Computed values

Calculations on SnPb₃ (R3m, no. 160) with PBE yield a crystal density of 7.371 g/cm^3, an average distance from each atom to its closest neighbor of 2.981 angstrom, a cell parameter a of 4.896 angstrom, a cell parameter along the c axis of 24.10 angstrom and a mean Pb-site bond distance (CN = 4) of 3.012 angstrom.
Calculations on Pt₄ZrCa (F4̄3m, no. 216) with PBEsol yield a crystal density of 14.29 g/cm^3, an average distance from each atom to its closest neighbor of 2.805 angstrom, a cell parameter a of 7.511 angstrom and a mean Ca-site bond distance (CN = 16) of 3.148 angstrom.
When BaNbO3 (Pm-3m) is measured, a = 4.093 Å (perovskite, second of two samples, powder diffraction). With r²SCAN, we obtain for cubic perovskite BaNbO3 (Pm-3m) a crystal density of 6.707 g/cm^3, an average distance from each atom to its closest neighbor of 2.219 angstrom, a cell parameter a of 4.099 angstrom and a mean Nb-site bond distance (CN = 6) of 2.050 angstrom.
Experimentally, SrTiO3 (cubic perovskite, Pm-3m) has a density of 5.118 g/cm³ (ceramic, X-ray (theoretical) density from measured unit cell volume, X-ray diffraction). Calculations on strontium titanate (Imma, no. 74) with PBE yield a crystal density of 4.984 g/cm^3, an average distance from each atom to its closest neighbor of 2.106 angstrom, a cell parameter a of 5.570 angstrom, a b-axis lattice constant of 7.869 angstrom, a cell parameter along the c axis of 5.580 angstrom and a mean Ti-site bond distance (CN = 6) of 1.974 angstrom.
Calculations on FeMgCaH₆ (F4̄3m, no. 216) ((110) biaxial strain, ε = +1.5%) with PBEsol yield a crystal density of 2.791 g/cm^3, an average distance from each atom to its closest neighbor of 1.748 angstrom, a shortest bond length from Ca to its first coordination sphere of 2.336 angstrom, a longest Ca bond length in the first coordination shell of 2.388 angstrom and a relative change in the (110) interplanar spacing of -0.812 %.
With PBEsol, we obtain for Fe₃Pd (R3̄m, no. 166) a crystal density of 9.138 g/cm^3, an average distance from each atom to its closest neighbor of 2.496 angstrom, a cell parameter a of 2.667 angstrom, a cell parameter along the c axis of 24.25 angstrom and a mean Fe-site bond distance (CN = 12) of 2.589 angstrom.
Calculations on ordered Ta₀.₅Nb₀.₅C (C2/m, no. 12) (C2/m configuration) with PBE yield a crystal density of 11.02 g/cm^3, an average distance from each atom to its closest neighbor of 2.223 angstrom, a cell parameter a of 10.50 angstrom, a b-axis lattice constant of 3.169 angstrom, a cell parameter along the c axis of 8.942 angstrom and a lattice angle β of the conventional cell of 115.2 deg.
With PBE, we obtain for Ag₂H₂OS (Pm, no. 6) a crystal density of 4.731 g/cm^3, an average distance from each atom to its closest neighbor of 1.564 angstrom, a cell parameter a of 4.478 angstrom, a b-axis lattice constant of 4.234 angstrom, a cell parameter along the c axis of 4.939 angstrom and a lattice angle β of the conventional cell of 95.03 deg.
In experiments on ZnO (Fm-3m), the density is 6.91 g/cm³ (rock salt) and a = 4.28 Å (NaCl type). With PBE+D3(BJ), we obtain for B1 zinc oxide a crystal density of 6.827 g/cm^3, an average distance from each atom to its closest neighbor of 2.147 angstrom, a cell parameter a of 4.294 angstrom and a min. NN distance for Zn of 2.147 angstrom.
With rev-vdW-DF2, we obtain for SnPbAg₂S₅ (P3m1, no. 156) a crystal density of 6.153 g/cm^3, an average distance from each atom to its closest neighbor of 2.647 angstrom, a cell parameter a of 3.834 angstrom, a cell parameter along the c axis of 14.88 angstrom and a mean Ag-site bond distance (CN = 6) of 2.651 angstrom.
Calculations on Mo₃Ta₃Si₂C₄ (P3m1, no. 156) with PBEsol yield a crystal density of 10.62 g/cm^3, an average distance from each atom to its closest neighbor of 2.228 angstrom, a cell parameter a of 3.100 angstrom, a cell parameter along the c axis of 17.56 angstrom and a mean Si-site bond distance (CN = 12) of 2.859 angstrom.
Calculations on MoWTe4 (P-3m1) with rev-vdW-DF2 yield a crystal density of 8.527 g/cm^3, an average distance from each atom to its closest neighbor of 2.741 angstrom, a cell parameter a of 3.549 angstrom, a cell parameter along the c axis of 28.21 angstrom and a mean Te-site bond distance (CN = 3) of 2.741 angstrom.
With PBE, we obtain for half-Heusler BiNiSc ((001) biaxial strain, ε = -0.8%) a crystal density of 8.600 g/cm^3, an average distance from each atom to its closest neighbor of 2.696 angstrom, a shortest bond length from Bi to its first coordination sphere of 2.696 angstrom, a longest Bi bond length in the first coordination shell of 2.696 angstrom and a relative change in the (001) interplanar spacing of 0.496 %.
With PBE, we obtain for MnPtAl4 (I4/mmm) a crystal density of 5.908 g/cm^3, an average distance from each atom to its closest neighbor of 2.541 angstrom, a cell parameter a of 6.025 angstrom, a cell parameter along the c axis of 5.543 angstrom and a mean Pt-site bond distance (CN = 10) of 2.587 angstrom.
Calculations on GeSi2 (Cm) with PBE yield a crystal density of 3.329 g/cm^3, an average distance from each atom to its closest neighbor of 2.385 angstrom, a cell parameter a of 13.03 angstrom, a b-axis lattice constant of 3.928 angstrom, a cell parameter along the c axis of 11.11 angstrom and a lattice angle β of the conventional cell of 115.3 deg.
Calculations on In₄BP₄As (Imm2, no. 44) with PBE yield a crystal density of 4.709 g/cm^3, an average distance from each atom to its closest neighbor of 2.454 angstrom, a cell parameter a of 3.995 angstrom, a b-axis lattice constant of 3.997 angstrom, a cell parameter along the c axis of 29.54 angstrom and a mean B-site bond distance (CN = 4) of 2.230 angstrom.
In the lab, K2SnBr6 (Fm-3m) shows a = 10.5 Å (J1_1 (K2PtCl6 type), diffraction). In the lab, K2SnBr6 (phase not stated) shows a density of 3.783 g/cm³. Calculations on cubic K2SnBr6 (Fm-3m) with r²SCAN yield a crystal density of 3.734 g/cm^3, an average distance from each atom to its closest neighbor of 2.870 angstrom, a cell parameter a of 10.64 angstrom and a mean Sn-site bond distance (CN = 6) of 2.616 angstrom.
Calculations on Pb2GeGa5 (P3m1) with r²SCAN yield a crystal density of 6.923 g/cm^3, an average distance from each atom to its closest neighbor of 2.628 angstrom, a cell parameter a of 4.083 angstrom, a cell parameter along the c axis of 13.88 angstrom and a mean first-shell distance at the Pb site of 3.206 angstrom.
Calculations on tin ditelluride (I4̄2d, no. 122) with PBEsol yield a crystal density of 5.764 g/cm^3, an average distance from each atom to its closest neighbor of 2.780 angstrom, a cell parameter a of 6.021 angstrom, a cell parameter along the c axis of 11.88 angstrom and a mean Te-site bond distance (CN = 2) of 2.780 angstrom.
With PBEsol, we obtain for Cu₃CdO₄ (Pm, no. 6) (at 15 gigapascals) a crystal density of 7.719 g/cm^3, an average distance from each atom to its closest neighbor of 1.927 angstrom, a shortest bond length from O to its first coordination sphere of 1.853 angstrom, a longest O bond length in the first coordination shell of 2.218 angstrom and a ΔV/V0 of -16.30 %.
Calculations on BiCs₃SbI₉ (P3m1, no. 156) with PBE yield a crystal density of 4.411 g/cm^3, an average distance from each atom to its closest neighbor of 3.294 angstrom, a cell parameter a of 8.715 angstrom, a cell parameter along the c axis of 10.71 angstrom and a mean first-shell distance at the I site of 3.079 angstrom.
As measured, ScTe (hexagonal, P63/mmc) has a density of 5.65 g/cm³ (298 K). With PBEsol, we obtain for scandium monotelluride (Fm3̄m, no. 225) a crystal density of 5.889 g/cm^3, an average distance from each atom to its closest neighbor of 2.898 angstrom, a cell parameter a of 5.795 angstrom and a min. NN distance for Sc of 2.898 angstrom.
Measurements on AgBr (Fm-3m) find a density of 6.47 g/cm³ (single crystal, 293 K) and a = 5.775 Å. Calculations on rock-salt AgBr (Fm-3m) with PBEsol yield a crystal density of 6.832 g/cm^3, an average distance from each atom to its closest neighbor of 2.836 angstrom, a cell parameter a of 5.673 angstrom and a mean Br-site bond distance (CN = 6) of 2.836 angstrom.
Calculations on CdSnO2 (I4mm) with PBE yield a crystal density of 5.876 g/cm^3, an average distance from each atom to its closest neighbor of 2.187 angstrom, a cell parameter a of 3.908 angstrom, a cell parameter along the c axis of 9.736 angstrom and a mean Cd-site bond distance (CN = 4) of 2.297 angstrom.